YbAgBi intermetallic (space group P6_3mc), (10-10) surface, 8.3 Å thin film by DFT (r2SCAN) (remark: doubtful: the average over energy may be far from the value at the Fermi level itself, and can even change the other way) -> N(E) within ~0.2 eV of EF 3.849 states/eV per atom